Computed values

rebonded SB steps on clean Si(001)-(2×1), reaction BH3(g) → BH2* + H* (dissociative adsorption) at two neighbouring rebonded atoms at a step's foot (bare Si and bare Si), slab model with a 4.73 nm² lateral cell / RPBE//r2SCAN+rVV10 (remark: not checked against measurements; other bonds change too; the steps were kept buckled, though a level form with spins is lower in some methods) / adsorption energy prior to reaction, negative for binding: -1.23 eV
silanol-terminated SiO2(101) in the α-cristobalite structure, α_OH = 4.9 OH/nm² (single silanols only), reaction O-SiMe3* + Si2Cl6 → O-Si(SiCl3)Cl2* + SiMe3Cl (inhibitor's displacement; following O-H* + SiMe3(NMe2) → O-SiMe3* + HNMe2; the grafted Si is bonded to one O of the surface; SiCl3 = trichlorosilyl), slab model with a 1.63 nm² lateral cell / r2SCAN+rVV10 (remark: not checked against measurements) / adsorption energy prior to reaction, negative for binding: -0.64 eV / net reaction energy including product desorption, from separated reactants to separated products: -0.33 eV / reaction energy from separated reactants to adsorbed products, before desorption: -0.82 eV / desorption energy of the gas-phase product: 0.49 eV